Simulation summary

* triclinic GdPaZr6O16 (P1, triclinic): r2SCAN density 6.67 g/cm³, energy above competing phases 44 meV/atom, cohesive energy 7.50 eV/atom
* orthorhombic SiC (Pbam, orthorhombic): r2SCAN shear modulus 191 GPa, Young's modulus 445 GPa [experiment: SiC (alpha, P63mc): shear modulus = 192 GPa (293 K); SiC (phase not stated): Young's modulus = 420 GPa (297 K, CVD)]
* monoclinic VMo7PdAu3 (C2/m, monoclinic): r2SCAN formation energy -0.01 eV/atom
* YbSn (P4/mmm): PBEsol density 9.54 g/cm³, energy above competing phases -36 meV/atom, states at Fermi level 0.65 per eV per atom
* monoclinic MgZn7O8 (Cm, monoclinic), point defect Li_{Zn}: the study of a defect (r²SCAN, against HSE06's band edges, with one trapped carrier's self-interaction removed) dopant's formation energy in mid-gap 0.77 eV
* rhombohedral AgRhS2 (R-3m, rhombohedral): r²SCAN+rVV10 shear modulus 24 GPa, Young's modulus 66 GPa
* cubic Mg2Ti3O8 (P4332, cubic): r2SCAN shear modulus 54 GPa, Young's modulus 141 GPa
* Ag8Ru8O27 (P1): r2SCAN volume 11.8 Å³/atom
* Gd2V2O2Se3 (C2/m), (31-1) surface: r2SCAN surface energy 0.76 J/m2
* orthorhombic Rb2BeZnP2 (Pmma, orthorhombic), (010) surface: r2SCAN surface energy 0.39 J/m2
* TiPt2Zn (I4/mmm): r2SCAN shear modulus 85 GPa, Young's modulus 226 GPa
* LiMgInTe3 (Cc): r2SCAN density 4.35 g/cm³, energy above competing phases 15 meV/atom, cohesive energy 2.94 eV/atom
* monoclinic SnGe3Si (Cm, monoclinic): r²SCANh magnetic moment 0.00 μB/atom
* orthorhombic Ge3I4Br2 (Fdd2, orthorhombic): r²SCAN+rVV10 magnetic moment 0.00 μB/atom
* zinc-blende GaAs (F-43m): HSE06 theoretical least direct gap 1.45 eV [experiment: band gap = 1.43 eV (bulk)]
* SrIrO4 (I41/a): r2SCAN volume 14.9 Å³/atom